Simulation summary

O3(ads) → O2(ads) + O(ads) on acetylacetonate-covered Ir(111) (1.9 ligands/nm²), 1.61 nm² cell, acac: acetylacetonate by harmonic transition-state theory on rev-vdW-DF2 (remark: this method missed its lab check on clean surfaces' barriers; no saddle was found on the path) → log10 of the unblocked reaction probability per gas-surface encounter at 300 °C (no blocking by the layer) 0.0
the reaction Ru(CO)5* → Ru(CO)4* + CO* on Ru(0001) precovered with 10.1 H per nm², 1.59 nm² cell by harmonic transition-state theory on optB88-vdW//rev-vdW-DF2 (remark: the same calculation in rev-vdW-DF2 missed its lab check on clean surfaces' barriers; the search may have missed a lower arrangement of the layer; may be too fast, as any rise to the separated fragments isn't counted) → log10 of the unblocked reaction probability per gas-surface encounter at 300 °C (no blocking by the layer) 0.0